First-principles data

With r2SCAN+SOC, we obtain for the (010) surface plane of C6Hf5Sc (space group C2/m, No. 12) (9.8 Å film) a density of electronic states g(E) within roughly 0.2 eV on either side of the Fermi level of 0.351 states/eV per atom.